{"compound": "SrCa2Cu6", "space_group": "P6/mmm, #191", "method": "r²SCAN", "mean Bader basin volume (Sr) [Å³]": 18.6, "mean Bader basin volume (Ca) [Å³]": 14.6, "mean Bader basin volume (Cu) [Å³]": 22.3}
{"compound": "HfNiIr2", "space_group": "P4/mmm, #123", "method": "r²SCAN", "mean Bader basin volume (Hf) [Å³]": 11.1, "mean Bader basin volume (Ni) [Å³]": 11.4, "mean Bader basin volume (Ir) [Å³]": 17.9}
{"compound": "NiMnS4", "space_group": "Imma, #74", "method": "r²SCAN", "mean Bader basin volume (Ni) [Å³]": 9.1, "mean Bader basin volume (Mn) [Å³]": 8.9, "mean Bader basin volume (S) [Å³]": 22.3}
{"compound": "WMo6Cr", "space_group": "P4/mmm", "method": "r²SCAN", "mean Bader basin volume (W) [Å³]": 16.6, "mean Bader basin volume (Mo) [Å³]": 15.6, "mean Bader basin volume (Cr) [Å³]": 12.0}